Computed values

Within r²SCAN+rVV10, (Mg, Sn)-codoped w-GaN with Mg on 4.17% and Sn on 4.17% of cation sites (fully relaxed, single Ga₄₄Mg₂Sn₂N₄₈ SQS) is found to have an ECN of N of 4.0 and a mean bond length around N of 1.953 Å.